Computed values

Si(100) (2×1) surface with two H per dimer, one on each dimer atom, reaction Si-H* + Hf(NEtMe)4 → Si-Hf(NEtMe)3* + HNEtMe (ligand exchange on a hydrogen-ended surface), 1.18 nm² cell; r2SCAN+rVV10; d_Hf-Si (new bond, final state): 2.82 Å
(0001) face of beta-Si<sub>3</sub>N<sub>4</sub> carrying 6.0 silicon-hydrogen bonds and 6.0 NH groups per square nanometre, reaction Si-H* + HfCl4 → Si-HfCl3* + HCl, 1.50 nm² cell; r2SCAN+rVV10; r(Hf–Si) for the bond formed, product structure: 2.65 Å